Simulation summary

Compound & Symmetry & System & Method & V/N [Å3/atom] \\
\hline
Sn$_{3}$Se$_{4}$Te$_{2}$ & P$\bar{3}$m1 & -1.6% axial strain in the [11$\bar{2}$0] direction & r2SCAN+D3(BJ) & 28.1 \\
Mg$_{2}$Sr$_{2}$SiGe & Pmc2$_{1}$ & - & r²SCAN & 25.6 \\
PdCl$_{4}$ & I4$_{1}$md & - & HSE03 & 23.9 \\
Sr$_{4}$Rb$_{3}$KAs$_{4}$ & I4mm & - & r²SCAN & 39.3 \\
BaMg$_{2}$SbBi & P3m1 & - & r²SCAN & 33.4 \\
AlSe & Fm$\bar{3}$m & - & GGA-PBEsol & 19.7 \\
Sb3GaSe2S2Te2 & Cm & - & rVV10 & 28.7 \\
CoNb$_{2}$Ti & Imm2 & - & MACE-MPA-0 (machine-learned potential) & 15.8 \\